DFT results

With hybrid DFT (HSE06), we obtain for CdSbP (C2) (under uniaxial strain of +0.5% in the [100] direction) a maximum first-shell bond length around cadmium of 2.949 angstrom and an average transverse strain of -0.157 %. Calculations on LaNi3Ag2 (Cmmm) with DFT-PBEsol yield a resistivity ρ at 300 K of 19.4 μΩ cm.